α-cristobalite SiO2(101) with 4.9 single silanols per nm², reaction O-SiI3* + NH3 → O-SiI2(NH2)* + HI (co-reactant's ligand exchange; following O-H* + SiI4 → O-SiI3* + HI; the grafted Si is bonded to one O of the surface), 1.63 nm² cell by r²SCAN+rVV10 => highest occupied level of the slab relative to the vacuum level before the reaction -6.91 eV, E_LUMO − E_vac of the slab before reaction -2.83 eV, slab HOMO energy vs. vacuum after reaction (any gas-phase product removed) -6.89 eV, E_LUMO of the reacted slab vs. vacuum (any gas-phase product removed) -2.00 eV
β-Si3N4(0001) with 6.0 NH2 and 6.0 NH per nm², reaction B-N-H* + BCl3 → B-N-BCl2* + HCl (next cycle's ligand exchange; following N-H* + BCl3 → N-BCl2* + HCl and then N-BCl2* + NH3 → N-BCl(NH2)* + HCl and then N-BCl(NH2)* + NH3 → N-B(NH2)2* + HCl; the grafted B is bonded to one NH of the surface), 1.50 nm² cell by r²SCAN+rVV10 => highest occupied level of the slab relative to the vacuum level before the reaction -4.30 eV, E_LUMO − E_vac of the slab before reaction -0.56 eV, slab HOMO energy vs. vacuum after reaction (any gas-phase product removed) -4.91 eV, E_LUMO of the reacted slab vs. vacuum (any gas-phase product removed) -0.98 eV
Si0.5Ge0.5(100)-(2×1), with one H on each dimer atom, etch step (*Si)2Si(OH)2 + H2O(g) + H2O(g) → (*Si)Si(OH)3 + *SiH + H2O(g) (H2O breaking the Si-Si back bond, with a second H2O as the proton's relay; once the site has reacted with 1 H2O), at the Si that starts bonded to O at 1.64, O at 1.65, Si at 2.36 and Si at 2.36 Å, whose 2.36 Å bond breaks, 1.22 nm² cell by r²SCAN+rVV10 (remark: its k-points omit Γ, so the gap may be too wide; one random arrangement of the alloy) => highest occupied level of the slab relative to the vacuum level before reaction -4.97 eV, vacuum-aligned LUMO level of the starting slab -3.26 eV, slab HOMO energy vs. vacuum after reaction, with any gas-phase product removed -5.14 eV
clean GaP(110), reaction As(CH3)3(g) → As(CH3)2* + CH3* (dissociative adsorption; As(CH3)2 goes to the P atom and CH3 to the Ga atom) at two bonded surface atoms (bare Ga and bare P), 1.25 nm² cell by r²SCAN+rVV10 (remark: its k-points omit Γ, so the gap may be too wide) => highest occupied level of the slab relative to the vacuum level before the reaction -5.79 eV, E_LUMO − E_vac of the slab before reaction -3.92 eV
hydroxylated α-Al₂O₃(11̄02) slab with a terminal OH density of 4.1 nm⁻² and a bridging OH density of 4.1 nm⁻², etch step *Al + *OH + HF(g) → *Al-F + H2O(g) (HF turning OH into H2O), simulation cell of 1.22 nm² by r²SCAN+rVV10 => highest occupied level of the slab relative to the vacuum level before reaction -6.53 eV, vacuum-aligned LUMO level of the starting slab -1.34 eV, slab HOMO energy vs. vacuum after reaction, with any gas-phase product removed -6.79 eV, slab LUMO energy vs. vacuum after reaction, with any gas-phase product removed -1.76 eV